Computed values

GaAlCuAgSe4 (space group Pm)
functional: PET-MAD-S 1.6 (machine-learned potential)
G_VRH: 22.32 GPa
E_VRH: 59.66 GPa
highest zone-center phonon frequency of the computed cell: 370.2 cm⁻¹
formation energy referenced to the Amm2 phases of AgCuAl2Se4 and AgCuGa2Se4: -0.084 meV per atom
Poisson's ratio from the Hill-averaged bulk and shear moduli: 0.337
isotropic aggregate VP: 4.164 km s⁻¹

MoW2Ta3 (space group P3m1)
functional: PET-OMat-S (machine-learned potential)
G_VRH: 65.21 GPa
E_VRH: 178.9 GPa
elastic stiffness coefficient c11: 310.3 GPa
elastic stiffness coefficient c12: 188.4 GPa
elastic stiffness coefficient c13: 190.1 GPa
elastic stiffness coefficient c33: 333.5 GPa

ZnMg5GeO8 (space group Immm)
functional: GGA-PBEsol
G_VRH: 97.16 GPa
E_VRH: 239.2 GPa
highest zone-center phonon frequency of the computed cell: 597.9 cm⁻¹
formation energy referenced to the Fm-3m phases of Mg6GeO8 and Zn6GeO8: -2.050 meV per atom
Poisson's ratio from the Hill-averaged bulk and shear moduli: 0.231
isotropic aggregate VP: 8.025 km s⁻¹

NiCo2Ti3 (space group C2/c)
functional: MACE-MPA-0 (machine-learned potential)
G_VRH: 40.57 GPa
E_VRH: 112.1 GPa
highest zone-center phonon frequency of the computed cell: 292.3 cm⁻¹
formation energy referenced to the Immm phases of TiCo and TiNi: 4.593 meV per atom
Poisson's ratio from the Hill-averaged bulk and shear moduli: 0.382
isotropic aggregate VP: 5.692 km s⁻¹

Pt2Rh3Ru2 (space group C2/m)
functional: PET-OMAD-S (machine-learned potential)
G_VRH: 171.6 GPa
E_VRH: 432.1 GPa
Poisson's ratio from the Hill-averaged bulk and shear moduli: 0.259
isotropic aggregate VP: 5.844 km s⁻¹
transverse elastic wave velocity in the polycrystal: 3.334 km s⁻¹
Debye temperature derived from elastic moduli: 459.4 K

Cu2BeSiTe4 (space group I-42m)
functional: GGA-PBEsol
G_VRH: 29.91 GPa
E_VRH: 77.24 GPa
elastic stiffness coefficient c11: 86.97 GPa
elastic stiffness coefficient c12: 47.95 GPa
elastic stiffness coefficient c13: 48.69 GPa

Hg5CdMg2Se2Te6 (space group P1)
functional: PET-MAD-S 1.6+D3(BJ) (machine-learned potential)
G_VRH: 11.56 GPa
E_VRH: 31.71 GPa
highest zone-center phonon frequency of the computed cell: 278.4 cm⁻¹
formation energy referenced to the Cm phases of MgCd3SeTe3 and MgHg3SeTe3: -2.049 meV per atom
Poisson's ratio from the Hill-averaged bulk and shear moduli: 0.371
isotropic aggregate VP: 2.932 km s⁻¹

CuSrO4 (space group P-1)
functional: SevenNet-0 (machine-learned potential)
G_VRH: 15.73 GPa
E_VRH: 42.55 GPa
highest zone-center phonon frequency of the computed cell: 1043 cm⁻¹
Poisson's ratio from the Hill-averaged bulk and shear moduli: 0.353
isotropic aggregate VP: 3.991 km s⁻¹
transverse elastic wave velocity in the polycrystal: 1.904 km s⁻¹

ZrFeGa (space group P-62m)
functional: MACE-MPA-0 (machine-learned potential)
G_VRH: 49.34 GPa
E_VRH: 130.4 GPa
elastic stiffness coefficient c11: 190.7 GPa
elastic stiffness coefficient c12: 90.41 GPa
elastic stiffness coefficient c13: 100.6 GPa
elastic stiffness coefficient c33: 140.3 GPa

IrSiTe (space group P21/c)
functional: PET-OMat-S (machine-learned potential)
G_VRH: 79.49 GPa
E_VRH: 198.4 GPa
Poisson's ratio from the Hill-averaged bulk and shear moduli: 0.248
isotropic aggregate VP: 4.932 km s⁻¹
transverse elastic wave velocity in the polycrystal: 2.855 km s⁻¹
Debye temperature derived from elastic moduli: 349.0 K

PtMoTiTa (space group I4/mmm)
functional: PET-OMAD-S (machine-learned potential)
G_VRH: 74.32 GPa
E_VRH: 199.2 GPa
highest zone-center phonon frequency of the computed cell: 285.8 cm⁻¹
formation energy referenced to the P4/mmm phases of Ti2MoPt and Ta2MoPt: -15.47 meV per atom
Poisson's ratio from the Hill-averaged bulk and shear moduli: 0.340
isotropic aggregate VP: 4.752 km s⁻¹

Ta2NbSiC4 (space group P3m1)
functional: PET-MAD-S 1.6 (machine-learned potential)
G_VRH: 94.43 GPa
E_VRH: 246.5 GPa
elastic stiffness coefficient c11: 336.6 GPa
elastic stiffness coefficient c12: 131.5 GPa
elastic stiffness coefficient c13: 142.9 GPa
elastic stiffness coefficient c33: 395.8 GPa

Fr5Br2I3 (space group C2/m)
functional: PET-MAD-S 1.6 (machine-learned potential)
G_VRH: 4.73 GPa
E_VRH: 12.03 GPa
Poisson's ratio from the Hill-averaged bulk and shear moduli: 0.272
isotropic aggregate VP: 1.765 km s⁻¹
transverse elastic wave velocity in the polycrystal: 0.988 km s⁻¹
Debye temperature derived from elastic moduli: 85.19 K

Ag6RbCsTe4 (space group C2/m)
functional: HSE06 hybrid DFT
G_VRH: 5.10 GPa
E_VRH: 12.82 GPa
formation energy referenced to the P-3m1 phases of RbAg3Te2 and CsAg3Te2: 0.886 meV per atom
Poisson's ratio from the Hill-averaged bulk and shear moduli: 0.258
isotropic aggregate VP: 1.809 km s⁻¹
transverse elastic wave velocity in the polycrystal: 1.033 km s⁻¹

Ga6InP7 (space group R3)
functional: GFN1-xTB (tight binding)
G_VRH: 37.76 GPa
E_VRH: 96.24 GPa
elastic stiffness coefficient c11: 127.8 GPa
elastic stiffness coefficient c12: 46.20 GPa
elastic stiffness coefficient c13: 39.15 GPa
elastic stiffness coefficient c33: 135.8 GPa

MoTa5C5 (space group P1)
functional: PET-MAD-S 1.6 (machine-learned potential)
G_VRH: 107.1 GPa
E_VRH: 273.8 GPa
highest zone-center phonon frequency of the computed cell: 653.0 cm⁻¹
formation energy referenced to the C2/m phases of Mo6C5 and Ta6C5: 5.758 meV per atom
Poisson's ratio from the Hill-averaged bulk and shear moduli: 0.278
isotropic aggregate VP: 5.074 km s⁻¹